First-principles data

SnMgO3 (No. 8) was studied in DFT (PBEsol), where its volume equals 11.1 Å³ per atom. Within PET-OMat-S (machine-learned potential), Sn5PbLa2 (No. 47) is found to have a volume of 28.4 Å³ per atom.